transition-state theory on optB88-vdW//r2SCAN+rVV10 run on W(110) (clean surface), reaction HfCp(NMe2)3 → C11H22HfN3* + H* (by C-H scission; HfCp(NMe2)3 = (cyclopentadienyl)tris(dimethylamido)hafnium) at a full inhibitor layer of aniline (bound by aniline → C6H6N* + ½ H2; 2.7 per nm²), less one molecule per cell,, lateral cell area 1.48 nm², under 10 Pa of gas (remark: not checked against measurements; an unconfirmed saddle; its electronic state is in doubt; with estimated vibrations) finished: Arrhenius activation energy of the reaction from the adsorbed state (250 °C) = 0.32 eV, log10 of the rate constant of the reaction from the adsorbed state in s⁻¹ (250 °C) = 5.1
optB88-vdW//r2SCAN+rVV10 run on amorphous HfO2 with 6.7×10¹⁴ OH/cm², reaction O-H* + InMe3 → O-InMe2* + CH4 (InMe3 = trimethylindium) at a full inhibitor layer of butanethiol (bound by BuSH + OH* → C4H9S* + H2O; 3.3 per nm²), less one molecule per cell,, A = 1.19 nm² per cell (remark: not checked against measurements; one patch of a glass that a learned potential made) finished: transition-state energy (relative to the separated reactants) = -0.34 eV, activation barrier (from the adsorbed state) = 0.74 eV, shift of the transition-state energy by the inhibitor (inhibited less uninhibited surface, each at its best site) = 0.40 eV, reaction energy (from the separated reactants to the adsorbed products) = -2.00 eV, reaction energy (from the separated reactants to the separated products) = -1.78 eV
transition-state theory on HSE06-D3(BJ)//r2SCAN+rVV10 run on Si(100)-2×1:Cl, with a single Cl on every dimer atom, reaction Cl* + MoOCl4 → MoOCl5* (bound by one of its O in the place of that Cl), lateral cell area 1.18 nm², under 10 Pa of gas (remark: r2SCAN+rVV10 missed its lab check on sticking probabilities; with estimated vibrations) finished: log10 of the rate constant of the reaction from the adsorbed state in s⁻¹ (250 °C) = 0.5
r2SCAN+rVV10 run on amorphous WO3 with 4.1 OH per nm² (a model of tungsten's native oxide), carrying the product of O-H* + Mo(cht)(CO)3 → O-Mo(CO)3(cht·H)*, reaction Mo(CO)3(cht·H)* + H2 → Mo(CO)2(cht·H)(H2)* + CO, A = 1.46 nm² per cell (remark: one patch of a glass that a learned potential made; the precursor's own reaction is doubtful) finished: Bader charge of the reacting Mo atom at the transition state = 1.53 e, Bader charge of the reacting C atom at the transition state = 1.14 e
transition-state theory on rev-vdW-DF2//r2SCAN+rVV10 run on clean amorphous Al2O3, tricarbonyl(trimethylenemethane)ruthenium adsorbed on a full inhibitor layer of aniline (bound by aniline → C6H6N* + H*; 2.7 per nm²), A = 1.11 nm² per cell (remark: not checked against measurements; one patch of a glass that a learned potential made; with estimated vibrations) finished: Arrhenius activation energy of molecular desorption (250 °C) = 0.76 eV, log10 of the rate constant of molecular desorption in s⁻¹ (150 °C) = 8.5, log10 of the rate constant of molecular desorption in s⁻¹ (250 °C) = 10.3, log10 of the rate constant of molecular desorption in s⁻¹ (350 °C) = 11.4
optB88-vdW//r2SCAN+rVV10 run on Cu(111) (clean surface), reaction [C6H6N]* + Ta(NtBu)(NMe2)3 → NMe2* + [C6H6N]Ta(NtBu)(NMe2)2 (Ta(NtBu)(NMe2)3 = (tert-butylimido)tris(dimethylamido)tantalum) at a full inhibitor layer of aniline (bound by aniline → C6H6N* + ½ H2; 5.4 per nm²), less one molecule per cell,, A = 1.48 nm² per cell (remark: not checked against measurements; a surface atom is drawn up, over an unknown barrier) finished: reaction energy (from the separated reactants to the adsorbed products) = 0.13 eV, reaction energy (from the separated reactants to the separated products) = 1.79 eV
optB88-vdW//r2SCAN+rVV10 run on TiN(100) (clean surface), tricarbonyl(trimethylenemethane)ruthenium adsorbed on a full inhibitor layer of trimethoxy(phenyl)silane (bound by SiPh(OMe)3 → SiC8H11O2* + CH3O*; 1.1 per nm²), less one molecule per cell,, A = 1.78 nm² per cell (remark: not checked against measurements; its electronic state is in doubt) finished: molecular adsorption energy (negative if bound) = -1.02 eV
transition-state theory on optB88-vdW//r2SCAN+rVV10 run on methylated a-SiO2 representing SiOCH, with surface densities of 2.8 nm⁻² for Si-CH3 and 1.4 nm⁻² for OH, reaction O-H* + Cu(dmap)2 → O-Cu(dmap)* + Hdmap (Cu(dmap)2 = bis(1-dimethylamino-2-propoxo)copper) at a full inhibitor layer of (dimethylamino)trimethylsilane (bound by SiMe3(NMe2) + H* → SiC3H9* + C2H7N; 0.7 per nm²), lateral cell area 1.45 nm², under 10 Pa of gas (remark: not checked against measurements; one patch of a glass that a learned potential made; the slab may have a lower form; with estimated vibrations) finished: Arrhenius activation energy of the reaction from the adsorbed state (250 °C) = 0.59 eV, log10 of the rate constant of the reaction from the adsorbed state in s⁻¹ (250 °C) = 6.7, log10 of the reverse rate constant in s⁻¹ (250 °C) = 10.9, Arrhenius activation energy of desorption of the gaseous product (250 °C) = 1.09 eV, log10 of the rate constant of desorption of the gaseous product in s⁻¹ (250 °C) = 8.8, log10 of the reaction probability per collision (250 °C) = -3.9
transition-state theory on optB88-vdW//r2SCAN+rVV10 run on bare Rh(111), reaction C4H9S* → C4H8 + SH* at a full inhibitor layer of butanethiol (bound by BuSH → C4H9S* + ½ H2; 7.0 per nm²), 0.99 nm² cell (remark: r2SCAN+rVV10 missed its lab check on layers' densities and losses; a higher saddle may lie on the way; a lower path may exist; its electronic state is in doubt; r2SCAN+rVV10's magnetism here may be an artefact; with estimated vibrations) finished: Arrhenius activation energy of the forward reaction (250 °C) = 2.25 eV, log10 of the rate constant of the forward reaction in s⁻¹ (250 °C) = -8.9, log10 of the reverse rate constant in s⁻¹ (250 °C) = -3.1
rev-vdW-DF2//r2SCAN+rVV10 run on adsorbate-free Ge(100) with p(2×2) dimer buckling, Si2H6 adsorbed, A = 1.28 nm² per cell (remark: this method missed its lab check on desorption) finished: molecular adsorption energy (negative if bound) = -0.47 eV
r2SCAN+rVV10 run on Co(0001) (clean surface), bis(ethylcyclopentadienyl)ruthenium adsorbed on a full inhibitor layer of acetic acid (bound by AcOH → C2H3O2* + ½ H2; 6.8 per nm²), less one molecule per cell,, A = 1.47 nm² per cell finished: shortest distance from the molecule's H to an inhibitor's H = 2.15 Å, height of the precursor's Ru above the undisturbed layer's top heavy atom = 3.1 Å
rev-vdW-DF2//r2SCAN+rVV10 run on wurtzite CoO(0001) with 5.7 bridging OH per nm² (a model of native cobalt oxide), reaction C6H11O* + H2O → C6H12O + OH* at a full inhibitor layer of 3-hexyne (bound by hexyne + H* → C6H11*; 2.8 per nm²), A = 1.40 nm² per cell (remark: r2SCAN+rVV10 missed its lab check on layers' densities and losses; a higher saddle may lie on the way; the top comes before the co-reactant splits; this method nearly closes the oxide's gap) finished: transition-state energy (relative to the separated reactants) = 0.60 eV
transition-state theory on r2SCAN+rVV10 run on Ru(0001) (clean surface), reaction HfCp(NMe2)3 → Hf(C5H5)(NMe2)2* + NMe2* (HfCp(NMe2)3 = (cyclopentadienyl)tris(dimethylamido)hafnium) at a full inhibitor layer of butyl(dimethylamino)dimethylsilane (bound by SiMe2(nBu)(NMe2) → SiC8H20N* + ½ H2; 1.9 per nm²), lateral cell area 1.57 nm², under 10 Pa of gas (remark: not checked against measurements; a product has no bond to the surface, and might desorb; other bonds change too; the inhibitors move aside, over an unknown barrier; the product can fall back, so it assumes a further step that takes 1 s; with estimated vibrations) finished: log10 of the net rate per site in s⁻¹, ignoring competing reactions (150 °C) = -29.2, log10 of the net rate per site in s⁻¹, ignoring competing reactions (250 °C) = -26.0, log10 of the net rate per site in s⁻¹, ignoring competing reactions (350 °C) = -25.0
optB88-vdW//r2SCAN+rVV10 run on disordered RuO2 layer on Ru(0001), with 3.8 OH per nm² (a model of ruthenium's native oxide), carrying the product of O-H* + MoOF4 → O-MoOF3* + HF, reaction MoOF3* + H2 → MoHOF2* + HF, A = 1.57 nm² per cell (remark: not checked against measurements; its electronic state is in doubt; one patch of a glass that a learned potential made) finished: activation barrier (from the adsorbed state) = 1.60 eV, transition-state energy (relative to the separated reactants) = 1.48 eV, reaction energy (from the separated reactants to the adsorbed products) = 0.93 eV, reaction energy (from the separated reactants to the separated products) = 1.20 eV, desorption energy of the gaseous product = 0.27 eV
HSE06-D3(BJ)//r2SCAN+rVV10 run on amorphous MoO3 with 4.1 OH per nm² (a model of molybdenum's native oxide), reaction O-H* + MoCl5 → O-MoCl4* + HCl at a full inhibitor layer of (dimethylamino)trimethylsilane (bound by SiMe3(NMe2) + H* → SiC3H9* + C2H7N; 2.7 per nm²), less one molecule per cell,, 1.46 nm² cell (remark: not checked against measurements; from a constrained structure, not a true saddle; one patch of a glass that a learned potential made; the products lie above the transition state) finished: transition-state energy (relative to the separated reactants) = -0.34 eV, shift of the transition-state energy by the inhibitor (inhibited less uninhibited surface, each at its best site) = -0.22 eV